compound & space group & system & method & remark & result \\
\hline
monoclinic HfZrO4 & Pc & (La_Zr–W_Hf) defect complex, alloy with ordered site occupancy & HSE & La_Zr–W_Hf(-7) may not be converged; some electrons of La_Zr–W_Hf(-7) may be the host's own; the host may rearrange around La_Zr–W_Hf(-7) & net spin moment (charge -7) 0 μB \\
Ni0.667Ca0.333Nb2O6 & Pbcn & statistically disordered mixed crystal & HSE & - & computed band gap 4.4 eV \\
rhombohedral Sr3CaIrO6 & R-3c & - & r²SCAN & - & volume 14 Å³ per atom \\
monoclinic GaPoBr & P21/c & - & r²SCAN+rVV10 with HSE06 band edges & - & n type limit below conduction band -0.02 eV \\
(100) cubic Ni7Pt surface & Fm-3m & terminated by Ni3Pt over 4 Ni & r²SCAN & - & work function 5.1 eV \\
baddeleyite (ZrO2) & - & (Nb_Zr–V_O) defect complex & HSE & another spin is within 0.1 eV & net spin moment (charge -3) 0 μB \\
(110) orthorhombic Ba2PdO3 surface & Immm & terminated by half a plane of O over Ba2PdO2 & r²SCAN & - & outer atoms move out from slab middle (O) -0.35 Å \\
cubic InAl3P4 & P-43m & Sn_In center, defect formation energy minimized over growth conditions & r²SCAN with HSE06 band edges & further charges may be stable & formation energy with Fermi level in mid gap -0.04 eV \\
T-YTaO4 & - & Ta_Y center, defect formation energy minimized over growth conditions & r²SCAN with HSE06 band edges & further charges may be stable & formation energy with Fermi level at valence band top (charge +2) -6.77 eV; formation energy with Fermi level at valence band top (charge +1) -2.68 eV; formation energy with Fermi level at valence band top (charge 0) 2.37 eV \\
hexagonal BaIn(BO3)F2 & P63/m & neutral V_Ba center, Ba-rich limit & r²SCAN & - & defect formation energy 11.2 eV \\
(100) orthorhombic Ca2PdPtSn4 surface & Amm2 & terminated by half a plane of CaPd over Sn & r²SCAN & - & tensile surface stress averaged over directions 0.8 N/m \\
(La0.35Bi0.65)2Sn2O7 & Fd-3m & statistically disordered mixed crystal & HSE & The cell didn't keep the structure that is given, since the atoms of one kind of site moved 0.31 Å together, so its values are those of a distorted form & computed band gap 4.3 eV \\
(001) monoclinic Ca2Zn2Bi3 surface & C2/m & terminated by Ca over Bi & r²SCAN+rVV10 & - & tensile surface stress averaged over directions 1.0 N/m \\
SrGaTaO5 & C2/c & Ti on Ta's site & HSE & - & transition level above valence band (+2/+1) 1.06 eV; transition level below conduction band (+2/+1) 4.16 eV; transition level above valence band (+1/-1) 1.36 eV; transition level below conduction band (+1/-1) 3.87 eV; transition level above valence band (-1/-2) 4.97 eV; transition level below conduction band (-1/-2) 0.26 eV \\
AlN & - & (C_N–Hf_Al) defect complex & r²SCAN & - & binding energy (positive if they attract) (C_N(0) + Hf_Al(+1) → C_N–Hf_Al(+1)) 0.33 eV; binding energy (positive if they attract) (C_N(-1) + Hf_Al(+1) → C_N–Hf_Al(0)) 0.98 eV; binding energy (positive if they attract) (C_N(-1) + Hf_Al(0) → C_N–Hf_Al(-1)) 0.33 eV \\
MoSi2-type TaNi2 & - & Ni/Ta site exchange, charge: 0 & r²SCAN & - & energy to exchange two nearby atoms 2.63 eV \\